Calculated properties

compound & system & method & shortest adsorbate–surface C–Rh distance [angstrom] & largest change in carbon-carbon bond length on adsorption [angstrom] & largest change in C–H bond distance upon adsorption [angstrom] \\
\hline
C2H4 adsorbed on bare Rh(111) & coverage 1.01 per nm², intact & r²SCAN+rVV10 & 2.14 & 0.087 & 0.004 \\